Cl-passivated Ge(111), one Cl per top Ge, with 1.6 nm⁻² O added by adsorption, lateral cell area of 1.25 nm² by r2SCAN+rVV10 (remark: a rebuilt layer, which a real surface needn't reach) => number of broken back bonds in the cell 2